{"compound": "amorphous HfO2 with 6.7 OH per nm²", "system": "H2O adsorbed on a full inhibitor layer of methanethiol (bound by MeSH + OH* → CH3S* + H2O; 3.3 per nm²), 1.19 nm² cell", "method": "optB88-vdW//r2SCAN+rVV10", "remark": "r2SCAN+rVV10 missed its lab check on layers' densities and losses; one patch of a glass that a learned potential made", "non-dissociative adsorption energy (negative if bound) [eV]": -0.47}
{"compound": "clean (111) facet of Cu", "system": "reaction [C6H6N]* + AlHMe2 → Me* + [C6H6N]AlHMe (AlHMe2 = hydridodimethylaluminium) at a full inhibitor layer of aniline (bound by aniline → C6H6N* + ½ H2; 5.4 per nm²), 1.48 nm² cell, gas at 10 Pa", "method": "transition-state theory on r2SCAN+rVV10", "remark": "not checked against measurements; a lower path may exist; an inhibitor lifts off the surface, over an unknown barrier; from a constrained structure, not a true saddle; includes a rearrangement of the surface; its electronic state is in doubt; the top may be a constrained point on the way into the layer; with estimated vibrations", "log10 of the frequency factor for reaction of the adsorbed molecule in s⁻¹ at 250 °C": 12.7, "log10 of the surface reaction rate constant relative to the adsorbed state, k in s⁻¹, T = 250 °C": -20.2}
{"compound": "clean (110) facet of W", "system": "reaction SiMe2(tBu)(NMe2) → C8H20NSi* + H* (by C-H scission; SiMe2(tBu)(NMe2) = (tert-butyl)(dimethylamino)dimethylsilane), 1.13 nm² cell", "method": "r2SCAN+rVV10", "Bader charge of the reacting W atom at the transition state [e]": 0.22, "Bader charge of the reacting C atom at the transition state [e]": -1.00, "Bader charge of the reacting H atom at the transition state [e]": -0.09}
{"compound": "clean TiN(100)", "system": "reaction [C2H5S2]* + Ru(tmm)(CO)3 → [C2H5S2]Ru(tmm)(CO)2* + CO (Ru(tmm)(CO)3 = tricarbonyl(trimethylenemethane)ruthenium) at a full inhibitor layer of 1,2-ethanedithiol (bound by ethanedithiol → C2H5S2* + ½ H2; 3.4 per nm²), less one molecule per cell,, 1.78 nm² cell, gas at 10 Pa", "method": "transition-state theory on rev-vdW-DF2//r2SCAN+rVV10", "remark": "not checked against measurements; a higher saddle may lie on the way; an unconfirmed saddle; other bonds change too; the reference layer relaxed to a lower form; with estimated vibrations", "log₁₀ of the net reaction rate per surface site (s⁻¹) at 150 °C, side reactions ignored": -14.0, "log₁₀ of the net reaction rate per surface site (s⁻¹) at 250 °C, side reactions ignored": -11.8, "log₁₀ of the net reaction rate per surface site (s⁻¹) at 350 °C, side reactions ignored": -10.3}
{"compound": "non-crystalline SiO2 with 4.1 surface OH groups per square nanometer", "system": "H2O adsorbed on a full inhibitor layer of butyltrihydroxysilane (bound by Si(nBu)(OH)3 + H* → SiC4H11O2* + H2O; 2.8 per nm²), 1.45 nm² cell", "method": "transition-state theory on optB88-vdW//r2SCAN+rVV10", "remark": "r2SCAN+rVV10 missed its lab check on layers' densities and losses; one patch of a glass that a learned potential made; the slab has a lower form", "Arrhenius activation energy E_a,des for desorption of the intact molecule, T = 250 °C [eV]": 0.78, "log10 of the rate coefficient for molecular desorption in s⁻¹ at 150 °C": 6.7, "log10 of the rate coefficient for molecular desorption in s⁻¹ at 250 °C": 8.5, "log10 of the rate coefficient for molecular desorption in s⁻¹ at 350 °C": 9.7, "log10 of the rate coefficient for molecular desorption in s⁻¹ at 450 °C": 10.5}
{"compound": "clean (10-10) facet of Ru", "system": "reaction Hf(NMe2)4 → C8H23HfN4* + H* (by C-H scission; Hf(NMe2)4 = tetrakis(dimethylamido)hafnium) at a full inhibitor layer of aniline (bound by aniline → C6H6N* + ½ H2; 3.3 per nm²), 0.92 nm² cell", "method": "r2SCAN+rVV10", "remark": "not checked against measurements; r2SCAN+rVV10's magnetism here may be an artefact; the inhibitors move aside, over an unknown barrier", "energy of the adsorbed products relative to the separated reactants [eV]": -0.15}
{"compound": "Si(100)(2×1) saturated with one OH/H pair per dimer (all OH on one side of the row)", "system": "reaction Si-H* + Ru(tmm)(CO)3 → Si-Ru(CO)3(tmm·H)* (Ru(tmm)(CO)3 = tricarbonyl(trimethylenemethane)ruthenium) at a full inhibitor layer of (dimethylamino)trimethylsilane (bound by SiMe3(NMe2) + H* → SiC3H9* + C2H7N; 3.4 per nm²), less one molecule per cell,, 1.18 nm² cell, gas at 10 Pa", "method": "transition-state theory on HSE06-D3(BJ)//r2SCAN+rVV10", "remark": "not checked against measurements; the product can fall back, so it assumes a further step that takes 1 s; with estimated vibrations", "log₁₀ of the net reaction rate per surface site (s⁻¹) at 150 °C, side reactions ignored": -28.4, "log₁₀ of the net reaction rate per surface site (s⁻¹) at 250 °C, side reactions ignored": -24.0, "log₁₀ of the net reaction rate per surface site (s⁻¹) at 350 °C, side reactions ignored": -22.4}